Computed values

| compound | theory | remark | adsorption energy relative to the free atom (negative = bound) [eV] |
|---|---|---|---|
| a single W adatom on Ru(0001) with Pd in a quarter of its top layer | PBEsol | the same calculation in r2SCAN+rVV10 missed its lab check on metal adatoms; the added element's arrangement is assumed | -7.773 |
| one molybdenum adatom on a 1×1 commensurate palladium overlayer two atomic layers thick on Cu(100) | r2SCAN+rVV10 | this method missed its lab check on metal adatoms; a lower site may have been missed; the adatom is partly embedded, or the surface buckles under it; probably depends on the cell's size; functionals disagree on its spin; the added element's arrangement is assumed | -5.884 |
| lone Ge ad-atom on Os(0001) | r2SCAN+rVV10 | not checked against measurements | -5.266 |
| lone O ad-atom on W(100) | r2SCAN+rVV10 | not checked against measurements; the program warned about an electronic state; the slab's magnetism may be an artefact | -7.310 |
| lone Na ad-atom on Rh(100) | PBEsol | the same calculation in r2SCAN+rVV10 missed its lab check on metal adatoms | -2.684 |
| a single Al adatom on monolayer WS2 | PBEsol | the same calculation in r2SCAN+rVV10 missed its lab check on metal adatoms | -1.321 |